DFT results

crystal; case; functional; result
[Hf(C₂H₅O₂)(OH)₃(H₂O)] species in an aqueous medium; "distorted octahedral, singlet, ligand bound by 1 alcohol O and 1 alcohol OH, protonated at coordinated alcohol O; ligand, in any protonation state: ethylene glycol"; ωB97M-V/SMD//B3LYP-D4 with no outer waters; "highest occupied MO energy -9.891 eV; LUMO level (possibly a diffuse orbital) 0.705 eV; gas-to-solution transfer energy (continuum solvent model) -180.3 kJ/mol; total dipole moment 14.64 D"
aqueous [Sn(C2H4NO2)(H2O)2]⁺; "distorted seesaw, singlet, ligand bound by 1 amine N and 1 carboxyl O; ligand, in any protonation state: glycinate"; ωB97M-V/SMD//B3LYP-D4 with no outer waters; "highest occupied MO energy -9.825 eV; LUMO level (possibly a diffuse orbital) 0.443 eV; gas-to-solution transfer energy (continuum solvent model) -386.2 kJ/mol; total dipole moment (COM origin) 15.45 D"